DFT results

When TiTa2N3(001) [No. 139] (6.5 Å film) is calculated with vdW-DF-cx, the DOS near E_F (about ±0.2 eV) is 0.662 states/eV per atom.

When NiAgCu2Al2(110) [No. 99] (6.4 Å film) is calculated with DFT (PBE) (remark: doubtful), the DOS near E_F (about ±0.2 eV) is 0.393 states/eV per atom.